Computed values

Q: What does r2SCAN+rVV10 give for Pca2₁ HfO2 with 6.25% Lu on cation sites, compensated by vacancies on 1.56% of O sites (clamped to the polar phase's (111) plane at +2% biaxial strain, in its own lowest orientation, one quasi-random Hf30Lu2O63 cell)?
A: The effective coordination number around Lu is 6.3, the average first-shell bond length of Lu is 2.229 Å, the effective coordination number around Hf is 6.6, the average first-shell bond length of Hf is 2.138 Å, the effective coordination number around O is 3.4 and the average first-shell bond length of O is 2.142 Å.